Computed values

orthorhombic Hg₂SeTe [Pmc2₁] by PBEsol (remark: doubtful) -> ΔE_f -0.1 eV/atom